Task: estimate the r2SCAN result for Ag on the Al site at the (101)[010] symmetric tilt grain boundary in θ-CuAl<sub>2</sub> (replacing Al at the most compressed boundary site, coverage of one solute atom per 0.92 nm²) (remark: not checked against measurements; a lower structure of the clean boundary exists).
Answer: E<sub>seg</sub> relative to a substitutional site in bulk CuAl<sub>2</sub> (negative if bound) -0.07 eV

Q: What does r2SCAN give for Cl substituting for Cu at the coincidence interface of Al-terminated θ-CuAl2(001) with O-terminated α-quartz SiO2(0001) (1.08 nm² of interface per solute atom, surface cell ratio 3:5, relative rotation 15°, residual SiO<sub>2</sub> strain 3.5% / -0.4%) (remark: not checked against measurements; an idealized interface, with no sites tried inside the SiO2; the partner has distorted; a lower structure may exist; the solute relaxes over 1 Å off that site)?
A: The solute segregation energy to the energetically preferred site from a substitutional site in bulk CuAl<sub>2</sub> (negative if bound) is -3.33 eV.

Task: estimate the r2SCAN result for S substituting for Al at the metastable form of the coincidence interface of Al-terminated θ-CuAl2(001) with N-terminated WC-type TaN(0001) (most open Al site, solute density 1/1.08 nm⁻², coincidence cell 3:15, twist 15°, ε(TaN) = 0.1%, -3.7%) (remark: not checked against measurements; an idealized interface, with no sites tried inside the TaN; the clean interface may be only metastable; a lower structure may exist).
Answer: E<sub>seg</sub> relative to a substitutional site in bulk CuAl<sub>2</sub> (negative if bound) -0.57 eV

Task: estimate the RPBE+D4 result for Si substituting for Cu at the coincidence interface of Al-terminated θ-CuAl2(001) with two sheets of graphene (one solute atom per 1.08 nm², matched at 3:20 surface cells, rotated by 15°, graphene strained by 3.5% and -0.4%) (remark: not checked against measurements; an idealized interface, with no sites tried inside the graphene).
Answer: solute segregation energy to the energetically preferred site from a substitutional site in bulk CuAl<sub>2</sub> (negative if bound) -0.02 eV